Computed values

With r²SCAN+U and HSE06, we obtain for FeZnAgF6 in P-31c, #163 a strongest infrared line of 357 cm-1, a strongest infrared line's intensity of 634 km/mol, a total infrared intensity of 2256 km/mol and a highest polar longitudinal frequency of 544 cm-1. Calculations on NbBaSbO6 in P-31c, #163 with r²SCAN yield a strongest infrared line of 439 cm-1, a strongest infrared line's intensity of 2948 km/mol, a total infrared intensity of 8135 km/mol and a highest polar longitudinal frequency of 701 cm-1. Calculations on Ag4ZrS4 in I-42m with r²SCAN yield a strongest infrared line of 374 cm-1, a strongest infrared line's intensity of 817 km/mol, a total infrared intensity of 1504 km/mol and a highest polar longitudinal frequency of 394 cm-1. With r²SCAN, we obtain for TlSb4F13 in I-4, #82 a strongest infrared line of 450 cm-1, a strongest infrared line's intensity of 1464 km/mol, a total infrared intensity of 5416 km/mol and a highest polar longitudinal frequency of 584 cm-1. Calculations on HgCs2I4 in P21/m, #11 with r²SCAN+rVV10 and r²SCAN yield a strongest infrared line of 119 cm-1, a strongest infrared line's intensity of 52.8 km/mol, a total infrared intensity of 287 km/mol and a highest polar longitudinal frequency of 143 cm-1. With r²SCAN, we obtain for NbLa2KO6 in C2/m, #12 a strongest infrared line of 280 cm-1, a strongest infrared line's intensity of 872 km/mol, a total infrared intensity of 8689 km/mol and a highest polar longitudinal frequency of 839 cm-1. With r²SCAN+U and HSE06, we obtain for IrNi2ZnO6 in R3, #146 a strongest infrared line of 485 cm-1, a strongest infrared line's intensity of 4027 km/mol, a total infrared intensity of 10807 km/mol and a highest polar longitudinal frequency of 688 cm-1. With r²SCAN+U and HSE06, we obtain for CoBa2SbO6 in I4/mmm, #139 a strongest infrared line of 241 cm-1, a strongest infrared line's intensity of 3136 km/mol, a total infrared intensity of 10740 km/mol and a highest polar longitudinal frequency of 723 cm-1. With r²SCAN, we obtain for RhAg3F6 in C2/m, #12 a strongest infrared line of 506 cm-1, a strongest infrared line's intensity of 512 km/mol, a total infrared intensity of 1844 km/mol and a highest polar longitudinal frequency of 554 cm-1. Calculations on CuAlS2 in P-4m2 with r²SCAN yield a strongest infrared line of 420 cm-1, a strongest infrared line's intensity of 790 km/mol, a total infrared intensity of 1321 km/mol and a highest polar longitudinal frequency of 503 cm-1. With r²SCAN, we obtain for ZnCdO2 in Pna21, #33 a strongest infrared line of 361 cm-1, a strongest infrared line's intensity of 648 km/mol, a total infrared intensity of 2192 km/mol and a highest polar longitudinal frequency of 538 cm-1. Calculations on CaAuO2 in C2/m with r²SCAN yield a strongest infrared line of 512 cm-1, a strongest infrared line's intensity of 657 km/mol, a total infrared intensity of 2365 km/mol and a highest polar longitudinal frequency of 651 cm-1. With r²SCAN, we obtain for InTaF6 in Fm-3m a strongest infrared line of 540 cm-1, a strongest infrared line's intensity of 2547 km/mol, a total infrared intensity of 2861 km/mol and a highest polar longitudinal frequency of 631 cm-1. With r²SCAN, we obtain for CaSrBaSeO6 in F-43m, #216 a strongest infrared line of 450 cm-1, a strongest infrared line's intensity of 2039 km/mol, a total infrared intensity of 7335 km/mol and a highest polar longitudinal frequency of 720 cm-1. With r²SCAN, we obtain for HfF4 in C2/c, #15 a strongest infrared line of 502 cm-1, a strongest infrared line's intensity of 316 km/mol, a total infrared intensity of 2035 km/mol and a highest polar longitudinal frequency of 688 cm-1. Calculations on CrCaF6 in R-3, #148 with PBEsol+U yield a strongest infrared line of 569 cm-1, a strongest infrared line's intensity of 1570 km/mol, a total infrared intensity of 3314 km/mol and a highest polar longitudinal frequency of 693 cm-1.